First-principles data

## HCOOH* → CHOH* + O* on Ru(0001) precovered with 5.9 CH$_{3}$/nm², simulation cell of 1.02 nm² in the surface plane
optB88-vdW//rev-vdW-DF2 results
remark: the same calculation in rev-vdW-DF2 missed its lab check on clean surfaces' barriers; any barrier to entering the layer is left out
TS energy vs. gas-phase reactant: 0.07 eV

## (CH3)2NNH2* → N(CH3)2* + NH2* on PF3/Rh(111) (PF3 precoverage = 3.0 nm⁻²), 1.01 nm² surface supercell
rev-vdW-DF2 results
remark: this method missed its lab check on clean surfaces' barriers; the layer rearranges into a higher form than its reference, and a lower one may exist; any barrier to entering the layer is left out
TS energy vs. gas-phase reactant: -1.32 eV